DFT results

Q: What does r2SCAN+rVV10 give for the band of the N-H stretch of weakly hydrogen-bonded NH bonded to two Si (one mode per cell) at the reacting site after the step N-H* + SiH2I2 → N-SiH2I* + HI on β-Si₃N₄(0001) with NH₂ and NH coverages of 6.0 and 6.0 nm⁻² (lateral cell size 1.5 nm²) (remark: such values missed their lab check in r2SCAN+rVV10; the product may have lower forms; rough for a hydrogen-bonded group)?
A: The anharmonic wavenumber ν̃_anh (Morse approximation) is 3309 cm^-1.

Q: What does r2SCAN+rVV10 give for the band of the O-H stretch of weakly hydrogen-bonded OH bonded to Si (one mode per cell) at the reacting site before the step O-H* + O-Hf(NEtMe)3* → (O)2Hf(NEtMe)2* + HNEtMe (earlier: Hf(NEtMe)4 binds at O-H and loses NEtMe as HNEtMe) on amorphous SiO₂ surface carrying 4.1 × 10¹⁴ OH/cm² (lateral cell size 1.5 nm²) (remark: such values missed their lab check in r2SCAN+rVV10; one small patch, and a learned potential made the glass; rough for a hydrogen-bonded group)?
A: The anharmonic wavenumber ν̃_anh (Morse approximation) is 3541 cm^-1.